DFT results

Q: What does r²SCAN + T-matrix and Boltzmann transport give for Au incorporated on the C sublattice (Au_C) in 3C-silicon carbide (q = +3, defect density 1×10²⁰ cm⁻³, without phonon-carrier scattering) (remark: this method missed its lab check on dopants that give free carriers; the defect's scattering is probably a little low)?
A: The lattice contribution to thermal conductivity at 300 K including boundary scattering with L_b = 20 nm is 29.0 W/(m·K), the lattice contribution to thermal conductivity at 300 K including boundary scattering with L_b = 100 nm is 63.1 W/(m·K) and the lattice contribution to thermal conductivity at 300 K including boundary scattering with L_b = 1000 nm is 102 W/(m·K).

Q: What does HSE06 (partly with r²SCAN force constants) + T-matrix and Boltzmann transport give for substitutional Pt (Pt_Si) in silicon-I (charge state +1, 1 unpaired electron, free-carrier scattering neglected) (remark: the same calculation in r2SCAN missed its lab check on dopants that give free carriers; leaves out scattering by the defect's spin or reorientation; rough, as it's largely extrapolated to long waves; rough, as its electronic state depends on the k-points)?
A: The lattice thermal conductivity (LTC) with 1 × 10^21 defects/cm^3 at T = 300 K is 10.2 W/(m·K).

Q: What does PBEsol (partly with r²SCAN force constants) + T-matrix and Boltzmann transport give for H incorporated on the N sublattice (H_N) in wurtzite aluminum nitride (defect charge -1, 1 unpaired spin, H shifted off its lattice site, akin to an interstitial-vacancy complex, no phonon scattering by electrons or holes, 1E20 defects/cc, mean over crystal directions) (remark: the same calculation in r2SCAN missed its lab check on dopants that give free carriers; the defect's scattering is probably a little low; leaves out scattering by the defect's spin or reorientation; the change in the bonds probably reaches beyond the atoms calculated; from a small supercell, whose images affect the defect strongly)?
A: The lattice contribution to thermal conductivity at 300 K including boundary scattering with L_b = 20 nm is 25.2 W/(m·K), the lattice contribution to thermal conductivity at 300 K including boundary scattering with L_b = 100 nm is 46.6 W/(m·K) and the lattice contribution to thermal conductivity at 300 K including boundary scattering with L_b = 1000 nm is 68.1 W/(m·K).

Task: estimate the r²SCAN + T-matrix and Boltzmann transport result for C on N's site in beta-Si3N4 in P63/m (2c (on the threefold axis) N site, charge -1, no free-carrier scattering, 1e20 defects/cm³, averaged over directions) (remark: this method missed its lab check on dopants that give free carriers; the defect's scattering is probably a little low; the change in the bonds probably reaches beyond the atoms calculated; this method makes the pure crystal's conductivity far too high).
Answer: lattice thermal conductivity κ_L at 300 K including only the force-constant perturbation of the defect 176 W/(m·K)

Task: estimate the PBEsol (partly with r²SCAN force constants) + T-matrix and Boltzmann transport result for Cl at an interstitial site (Cl_i) in C (carbon) in Fd-3m (q = +1, defect density 1×10²⁰ cm⁻³, without phonon-carrier scattering) (remark: the same calculation in r2SCAN missed its lab check on dopants that give free carriers; from a small supercell, whose images affect the defect strongly).
Answer: lattice thermal conductivity κ_L at 300 K with the defect modeled as a massless force-constant perturbation 565 W/(m·K)

Q: What does HSE06 (partly with r²SCAN force constants) + T-matrix and Boltzmann transport give for substitutional Te (Te_Ge) in germanium-I (charge state +2, free-carrier scattering neglected) (remark: the same calculation in r2SCAN missed its lab check on dopants that give free carriers; from a small supercell, whose images affect the defect strongly)?
A: The lattice contribution to the thermal conductivity at 300 K with 1 × 10¹⁷ defects per cm³ is 66.5 W/(m·K), the κ_lat(300 K) at a defect concentration of 1×10¹⁸ cm⁻³ is 66.1 W/(m·K), the phononic thermal conductivity at 300 K with 1 × 10¹⁹ defects per cubic centimetre is 63.0 W/(m·K), the lattice heat conductivity for 1 × 10²⁰ defects per cubic centimetre at 300 K is 48.1 W/(m·K) and the lattice thermal conductivity (LTC) with 1 × 10^21 defects/cm^3 at T = 300 K is 23.6 W/(m·K).

Task: estimate the HSE06 (partly with r²SCAN force constants) + T-matrix and Boltzmann transport result for Sb incorporated on the Al sublattice (Sb_Al) in sapphire (aluminum oxide) (q = +2, defect density 1×10²⁰ cm⁻³, without phonon-carrier scattering) (remark: the same calculation in r2SCAN missed its lab check on dopants that give free carriers; the defect's scattering is probably a little low).
Answer: κ_L (⊥ c, 300 K) 27.1 W/(m·K) and lattice thermal conductivity along the c axis at 300 K 28.0 W/(m·K)

Task: estimate the HSE06 (partly with r²SCAN force constants) + T-matrix and Boltzmann transport result for Ti incorporated on the Ga sublattice (Ti_Ga) in ZnInGaO4 (indium gallium zinc oxide) in R3m (ordered structure, charge state +1, phonon-carrier scattering neglected, defect concentration 1×10²⁰ cm⁻³, directionally averaged) (remark: the same calculation in r2SCAN missed its lab check on dopants that give free carriers; the defect's scattering is probably a little low; the real, disordered material conducts heat much less well).
Answer: lattice contribution to thermal conductivity at 300 K including boundary scattering with L_b = 20 nm 5.70 W/(m·K), lattice contribution to thermal conductivity at 300 K including boundary scattering with L_b = 100 nm 10.3 W/(m·K) and lattice contribution to thermal conductivity at 300 K including boundary scattering with L_b = 1000 nm 17.6 W/(m·K)

Q: What does PBEsol (partly with r²SCAN force constants) + T-matrix and Boltzmann transport give for B incorporated on the Mg sublattice (B_Mg) in periclase (magnesium oxide) (q = -1, B relaxed off-site, no electron–phonon scattering, defect density 1e20 cm⁻³) (remark: the same calculation in r2SCAN missed its lab check on dopants that give free carriers; the defect's scattering is probably a little low)?
A: The lattice thermal conductivity κ_L at 300 K including only the force-constant perturbation of the defect is 36.1 W/(m·K).

Task: estimate the PBEsol (partly with r²SCAN force constants) + T-matrix and Boltzmann transport result for W incorporated on the Ga sublattice (W_Ga) in cubic gallium arsenide (charge state +1, 2 unpaired electrons, free-carrier scattering neglected, defect concentration 1 × 10²⁰ cm⁻³) (remark: the same calculation in r2SCAN missed its lab check on dopants that give free carriers; the defect's scattering is probably a little low; leaves out scattering by the defect's spin or reorientation).
Answer: lattice thermal conductivity κ_L at 300 K including only the force-constant perturbation of the defect 26.7 W/(m·K)

Q: What does r²SCAN + T-matrix and Boltzmann transport give for Ta incorporated on the In sublattice (Ta_In) in cubic indium phosphide in F-43m (neutral charge state, spin magnetic moment 2 μ_B) (remark: this method missed its lab check; leaves out scattering by the defect's spin or reorientation)?
A: The lattice contribution to the thermal conductivity at 300 K with 1 × 10¹⁷ defects per cm³ is 64.2 W/(m·K), the κ_lat(300 K) at a defect concentration of 1×10¹⁸ cm⁻³ is 63.7 W/(m·K), the phononic thermal conductivity at 300 K with 1 × 10¹⁹ defects per cubic centimetre is 59.7 W/(m·K), the lattice heat conductivity for 1 × 10²⁰ defects per cubic centimetre at 300 K is 40.9 W/(m·K) and the lattice thermal conductivity (LTC) with 1 × 10^21 defects/cm^3 at T = 300 K is 17.3 W/(m·K).

Task: estimate the r²SCAN + T-matrix and Boltzmann transport result for Co incorporated on the B sublattice (Co_B) in zinc-blende boron nitride (charge state -1, 3 unpaired electrons, free-carrier scattering neglected, defect concentration 1 × 10²⁰ cm⁻³) (remark: this method missed its lab check on dopants that give free carriers; the defect's scattering is probably a little low; leaves out scattering by the defect's spin or reorientation).
Answer: lattice thermal conductivity κ_L at 300 K including only the force-constant perturbation of the defect 477 W/(m·K)

Task: estimate the HSE06 (partly with r²SCAN force constants) + T-matrix and Boltzmann transport result for Cu at an interstitial site (Cu_i) in zinc-blende gallium phosphide in F-43m (charge state +1, free-carrier scattering neglected) (remark: the same calculation in r2SCAN missed its lab check on dopants that give free carriers; the defect's scattering is probably a little low; may not be converged in the phonon mesh).
Answer: lattice contribution to the thermal conductivity at 300 K with 1 × 10¹⁷ defects per cm³ 112 W/(m·K), κ_lat(300 K) at a defect concentration of 1×10¹⁸ cm⁻³ 102 W/(m·K), phononic thermal conductivity at 300 K with 1 × 10¹⁹ defects per cubic centimetre 72.8 W/(m·K), lattice heat conductivity for 1 × 10²⁰ defects per cubic centimetre at 300 K 38.5 W/(m·K) and lattice thermal conductivity (LTC) with 1 × 10^21 defects/cm^3 at T = 300 K 18.1 W/(m·K)

Task: estimate the PBEsol (partly with r²SCAN force constants) + T-matrix and Boltzmann transport result for H at an interstitial site (H_i) in wurtzite beryllium oxide (-1 charge state, 1 × 10²⁰ defects per cm³, excluding scattering by free carriers, isotropic average) (remark: the same calculation in r2SCAN missed its lab check on dopants that give free carriers; the defect's scattering is probably a little low).
Answer: lattice contribution to thermal conductivity at 300 K including boundary scattering with L_b = 20 nm 44.2 W/(m·K), lattice contribution to thermal conductivity at 300 K including boundary scattering with L_b = 100 nm 96.6 W/(m·K) and lattice contribution to thermal conductivity at 300 K including boundary scattering with L_b = 1000 nm 162 W/(m·K)

Task: estimate the PBEsol (partly with r²SCAN force constants) + T-matrix and Boltzmann transport result for Ge on Al's site in zinc-blende AlP in F-43m (charge +1, no free-carrier scattering, 1e20 defects/cm³) (remark: the same calculation in r2SCAN missed its lab check on dopants that give free carriers).
Answer: κ_L (300 K, defect mass perturbation only) 52.2 W/(m·K)

Q: What does r²SCAN + Boltzmann transport (3- and 4-phonon scattering) give for α-Ga2O3 in R-3c (averaged over directions) (remark: not checked against measurements)?
A: The lattice thermal conductivity κ_pure at 300 K (no phonon-isotope scattering) is 16.5 W/(m·K).

Q: What does r²SCAN + T-matrix and Boltzmann transport give for O incorporated on the N sublattice (O_N) in wurtzite gallium nitride in P63mc (direction-averaged, defect charge +1, carrier-phonon scattering not included) (remark: this method missed its lab check on dopants that give free carriers; the defect's scattering is probably a little low)?
A: The lattice contribution to the thermal conductivity at 300 K with 1 × 10¹⁷ defects per cm³ is 240 W/(m·K), the κ_lat(300 K) at a defect concentration of 1×10¹⁸ cm⁻³ is 240 W/(m·K), the phononic thermal conductivity at 300 K with 1 × 10¹⁹ defects per cubic centimetre is 234 W/(m·K), the lattice heat conductivity for 1 × 10²⁰ defects per cubic centimetre at 300 K is 197 W/(m·K) and the lattice thermal conductivity (LTC) with 1 × 10^21 defects/cm^3 at T = 300 K is 117 W/(m·K).